According to PBEsol, Cs4BeAsP (No. 160) has a hole mass (harmonic mean over directions) of 1.062 m_e, a shear modulus (Hill average) of 6.83 GPa, a Young's modulus (Hill average) of 17.77 GPa, a highest zone-centre vibration of the computed cell of 814.8 cm⁻¹, an energy of mixing from Cs4BeP2 and Cs4BeAs2 in the R-3m structure of 0.431 meV/atom and a Poisson's ratio (Hill average) of 0.301. At the PET-MAD-S 1.6 (machine-learned potential) level, Hf substituting for Mo in β-MoB2 (R-3m) (1 in 8) shows a substitution energy of -1.04 eV. According to r2SCAN-L, the (100) surface of Au2In (Cmc21) (8.8 Å film) (remark: doubtful: the cells may differ in a second way, such as a distortion that only some of them made, so their differences needn't come from the stated change) has a work function of 4.29 eV. According to r2SCAN, the (110) surface of CaScZnGa (F-43m) (7.3 Å film) has a mean distance to the nearest neighbour of 2.920 Å, a distance between the film's outermost nuclei of 5.651 Å and a shortest distance between two atoms of 2.861 Å. According to HSE06, MgGa2SeSTe2 (No. 1) (remark: doubtful: it includes the strain energy of another functional's geometry) has an energy of mixing from MgGa2Se2Te2 and MgGa2S2Te2 in the P1 structure of 0.941 meV/atom. According to EAM (force field), Fe3Pt4Ni2 (No. 12) (remark: without LO-TO splitting) has a highest zone-center phonon of 251 cm⁻¹. According to HSE12, the (001) surface of BaAg2GeS4 (I222) (11.9 Å film) has a computed band gap of 2.65 eV. Experiment gives bulk BaAg2GeS4 (tetragonal, I-42m) a band gap of 2.12 eV. At the HSE12 level, a neutral V_Pt center in Mg3Y3Pt2Cu (No. 157) (27-atom cell) shows a density of states within about 0.4 eV of the Fermi level of 0.532 states/eV per atom. At the PBEsol+SOC level, the (100) Co2Pt surface (No. 12) (3.9 Å film) shows a density of states within about 0.2 eV of the Fermi level of 1.352 states/eV per atom, a largest spin moment on one atom of 1.968 μB and a largest orbital moment on one atom, in size of 0.165 μB. According to r2SCAN, a K_Ca center (site 1 of 2) in Ca2RuAgO6 (No. 146) (1 in 14) has a net spin moment of the cell of 6 μB and a largest spin moment on one atom of 1.270 μB. At the LDA level, a Pb_Nb center (5-fold site) in BaNb4O6 (No. 123) (25% Pb) shows a density of states within about 0.4 eV of the Fermi level of 0.164 states/eV per atom. According to r2SCAN, Ga substituting for Sn in ZrPt6Sn (P4/mmm) (1 in 4) has a density of states within about 0.4 eV of the Fermi level of 0.344 states/eV per atom.